Computed values

LuInO2F2 (Pc) by DFT-LDA (remark: doubtful: it includes the strain energy of another functional's geometry) → ΔH$_{mix}$ relative to InOF (P21/c) and LuOF (P21/c) 25.32 meV/atom